Simulation summary

According to rev-vdW-DF2, AuAgBr5 in C2/m (+1.6% equibiaxial strain in (100), other strain components zero) has a density of states N(E) averaged over approximately E_F ± 0.2 eV of 0.481 states/eV per atom, a total energy per atom referenced to zero strain of 2.554 meV/atom and a mean in-plane normal stress in the tension-positive convention of 0.847 GPa.
According to PBEsol, KBiF6 in R-3 has an elastic constant C33 of 24.35 GPa, an elastic constant C44 of 5.53 GPa, a Poisson's ratio (Voigt–Reuss–Hill average) of 0.288, an isotropic aggregate V_P of 2.183 km/s, a v_t (polycrystal) of 1.190 km/s and a Θ_D (elastic) of 156.1 K.